When the exit-channel complex of the gas-phase Co(CH₂CHCH₂)(CO)₃ + SiH(CH₃)₃ → CoH(CO)₃ + Si(CH₂CHCH₂)(CH₃)₃ ligand exchange (singlet) is calculated with ωB97X-D3(BJ), the entropy relative to the separated reactants at 298 K and 1 bar is -178.8 J/(mol K) and the total Hirshfeld charge of the reactant 1 fragment is -0.07 e.
When the (Hᵢ–Si_C) defect complex in 4H-carborundum (on the quasi-cubic site of C, net spin 0 μB at charge +1 and 1 μB at charge 0, in a metastable form at charge 0) is calculated with r2SCAN meta-GGA (remark: one charge is never the lowest (negative U); such values missed their lab check), the free-to-bound emission linewidth at 0 K (hole capture in charge state 0) is 0.56 eV.
When a surface Si atom (bonded to 4 N, and to O of the adsorbate; 1.5 Å below the adsorbate-free surface's top heavy atom) beside reacted acetic acid (split into C2H3O2 (on Si) and H (on N)) on non-crystalline Si₃N₄ with 4.3 F and 4.3 NH terminations per nm² (coverage 0.86 per nm²) is calculated with r2SCAN on r2SCAN+rVV10 geometries (remark: one small patch, and a learned potential made the glass; the surface is metastable, as it has a lower form; other products may be lower), the Q_Bader of Si (ground state) is 3.09 e and the Bader charge on Si in the core-hole state, including the charge of the hole is 2.94 e.
When solid Fe(C17H29)(P5) (C17H29 has SMILES CC(C)(C)c1cc(C(C)(C)C)[c-](C(C)(C)C)c1) (molecular crystal, space group P21/c, 4 formula units per primitive cell) is calculated with r2SCAN-D4//rev-vdW-DF2 (remark: the same calculation in rev-vdW-DF2 missed its lab check on differences between like compounds), the electronic energy change on sublimation (no vibrational terms) is 117.1 kJ/mol, the estimated sublimation enthalpy ΔH_sub at 298 K (static ΔE_sub − 2RT) is 112.2 kJ/mol and the D4 dispersion contribution to the static sublimation energy is 85.7 kJ/mol.